Calculated properties

Formula & System & Method & Remark & Energetically favored charge state with the Fermi level at the top of the valence band of amorphous Si$_3$N$_4$ [e] & Thermodynamically stable charge state for E$_F$ at the a-Si$_3$N$_4$ CBM [e] \\
\hline
an N vacancy near the interface of amorphous Al2O3 on amorphous Si3N4 & 1.8 Å into the amorphous Si3N4 from interface 2, at a site bonded to 3 Si & r²SCAN & one site in one model; shallow levels aren't counted & 3 & -1 \\
substitutional Ga on the Si site near the Si$_3$N$_4$ surface covered with SiO$_2$ & at a depth of 1.1 Å in amorphous SiO$_2$ from interface 2, with 1 N and 3 O nearest neighbors & HISS & one site in one model; shallow levels aren't counted & 0.00 & -1 \\